{"compound": "lithium hydrosulfide (LiHS)", "space_group": "Ama2", "system": "[001], [010] shear strain component = +2.25%", "method": "PBEsol", "mean distance to the nearest neighbour [Å]": 1.724, "shortest distance from S to its first shell of neighbours [Å]": 1.361, "longest distance from S to its first shell of neighbours [Å]": 1.361}
{"compound": "fluorite-type Al2Cu", "space_group": "Fm-3m", "system": "+3% biaxial strain in the (001) plane, other dimensions held", "method": "PBEsol", "mean distance to the nearest neighbour [Å]": 2.531, "shortest distance from Al to its first shell of neighbours [Å]": 2.531, "longest distance from Al to its first shell of neighbours [Å]": 2.531}